When TiTcPdAl (space group F-43m) is calculated with WC, the formation energy is -0.7 eV per atom. When Ta4TiV3Fe4 (space group P2/m) is calculated with PBEsol, the formation energy is -0.2 eV per atom.